## α-cristobalite SiO2(101) with 4.9 single silanols per nm², band of the rock of CH3 bonded to N (mixed with the antisymmetric N-C stretch of CH3 bonded to N; the 3rd highest in wavenumber of 3 such; 6 modes per cell) at the reacting site after the step Ge-O-H* + Hf(NMe2)4 → Ge-O-Hf(NMe2)3* + HNMe2 (earlier: GeCl4 binds at O-H and loses Cl as HCl, then H2O replaces the grafted group's Cl with OH, releasing HCl (three times)), 1.6 nm² cell
PBEsol results
remark: such values missed their lab check in r2SCAN+rVV10; the product may have lower forms
harmonic wavenumber (intensity-weighted mean): 1037 cm-1

## pristine Si(001)(2×1), band of the symmetric Ge-H stretch of GeH2 bonded to Ge (one mode per cell) at the reacting site after the step Ge2H6(g) → Ge2H5* + H* (at neighbouring atoms of two dimers in one row (bare Si and bare Ge)), supercell cross-section 2.4 nm²
rev-vdW-DF2 results
remark: the product may have lower forms
harmonic wavenumber: 2053 cm-1

## β-Si3N4(0001) with 6.0 NH2 and 6.0 NH per nm², band of the bend of NH bonded to two Si (the higher in wavenumber of 2 such; one mode per cell) at the reacting site after the step Ru(dmbd)(CO)3 → Ru(dmbd)(CO)2* + CO (dmbd = 2,3-dimethylbutadiene), 1.5 nm² cell
rev-vdW-DF2 results
remark: such values missed their lab check in r2SCAN+rVV10; the product may have lower forms
harmonic wavenumber: 1169 cm-1

## bare Ru(0001), band of the umbrella of CH3 bonded to C (2 modes per cell) at the reacting site after the step ZnEt* → Zn* + Et* (earlier: ZnEt2 dissociates at its bond to Et), 1.0 nm² cell
PBEsol results
remark: such values missed their lab check in r2SCAN+rVV10; the product may have lower forms
harmonic wavenumber (intensity-weighted mean): 1313 cm-1

## amorphous InGaZnO4 with 6.9 OH/nm², gain peak (mostly the bend of OH bonded to Si) in the infrared difference spectrum (after less before, reacting groups only, field normal to the surface, 20 cm-1 line width) of the step O-Si(SiCl3)Cl2* + H2O → O-Si(SiCl3)Cl(OH)* + HCl (earlier: Si2Cl6 binds at O-H and loses Cl as HCl; SiCl3 = trichlorosilyl), supercell cross-section 1.2 nm²
r2SCAN+rVV10 results
remark: such values missed their lab check in r2SCAN+rVV10; one small patch, and a learned potential made the glass; the product may have lower forms
harmonic wavenumber: 1156 cm-1

## hydroxylated m-HfO2(-111) surface (OH coverage: 2.3 nm⁻² terminal, 2.3 nm⁻² bridging), band of the bend of OH bonded to two Hf (the 4th highest in wavenumber of 6 such; one mode per cell) at the reacting site after the step O-H* + TaCl5 → O-TaCl4* + HCl, supercell cross-section 1.3 nm²
PBEsol results
remark: such values missed their lab check in r2SCAN+rVV10; the product may have lower forms
harmonic wavenumber: 888 cm-1